Simulation summary

amorphous Si3N4 with 4.3 NH2 and 4.3 NH per nm², etch step (*N)3Si(OH) + H2O(g) → (*N)2Si(OH)2 + *NH (H2O breaking the Si-N back bond, with a neighbouring group of the surface as the proton's relay), at the Si that starts bonded to O at 1.65, N at 1.73, N at 1.78 and N at 1.79 Å, whose 1.73 Å bond breaks, 1.16 nm² cell by r2SCAN+rVV10 (remark: this method missed its lab check on barriers; a lower path may exist; its edge-sharing tetrahedra may be unusually reactive; one patch of a glass that a learned potential made; one site of one small amorphous model; the surface is metastable, as it has a lower form) → activation energy from the adsorbed state 2.08 eV, E(TS) − E(separated reactants) 1.21 eV, Ea,rev 1.54 eV
gallium zinc oxide (amorphous, 2 Ga per 1 Zn), Ga atom (bonded to 4 O at 1.80 to 1.90 Å) (the higher in coupling of 2 such), melt-quench model no. 6, without defects by r²SCAN (remark: such values missed their lab check; a learned potential made the glass) → ⁷¹Ga quadrupolar coupling constant C_Q 24.1 MHz, quadrupolar asymmetry parameter ηQ 0.88
low-cristobalite SiO2(101) (single-silanol coverage: 4.9 nm⁻²), band of the O-H stretch of OH bonded to Si (one mode per cell) at the reacting site before the step O-MoOCl3* + H → O-MoOCl2* + HCl (earlier: MoOCl4 binds at O-H and loses Cl as HCl), computational cell 1.6 nm² in area by GGA-PBEsol (remark: not checked against measurements) → infrared band strength per cell for out-of-plane polarisation 9.1 km/mol
Si22C22O33H66 model of organosilicate glass (SiCOH) with a methyl-to-silicon ratio of 1, reaction Si-CH3 + HBr → Si-Br + CH4 of one molecule with one Si-CH3 bond, at one 1.84 Å Si–C linkage selected for a low-energy saddle point, target Si bonded to 3 O and 1 C, leaving C to 3 H and 1 Si, with Si–C–X angles of 111°, 111° and 112° by r2SCAN+rVV10 (remark: this method missed its lab check on reaction energies; the glass is a bond-switching model) → free energy change of the reaction at 25 °C with the by-product evolved as gas and every gaseous species at 1 bar -0.87 eV, free energy change of the reaction at 400 °C with the by-product evolved as gas and every gaseous species at 1 bar -0.84 eV, free energy change of the reaction at 900 °C with the by-product evolved as gas and every gaseous species at 1 bar -0.76 eV